Computed values

With r2SCAN+rVV10, we obtain for HfIrCoIn in Imm2, no. 44 a N(E) within ~0.4 eV of EF of 0.321 states/eV per atom, a spin polarization near EF of 58.00 % and a largest atomic spin magnetic moment of 1.381 μ_B. With BEEF-vdW, we obtain for a nickel dopant on an antimony site (Ni_Sb) in Sb₂Se₂Te in R-3m, no. 166 (1 in every 26 substituted) a net spin magnetisation per cell of 1.002 μ_B and a largest atomic spin magnetic moment of 0.612 μ_B. Calculations on HfNb2TiO8 in Cmm2 with r²SCAN yield a ΔEf of -3.1 eV/atom. Calculations on Y₂PtAs₂ in P6₃mc, no. 186 with r²SCAN yield a frequency of the lowest Γ-point optical mode (negative values denote imaginary frequencies) of 45.95 cm-1.